Calculated properties

PtAg2I3Br [No. 38] (on the lattice of K2PtI3Br) was studied in BLYP, where its calculated band gap equals 0.45 eV.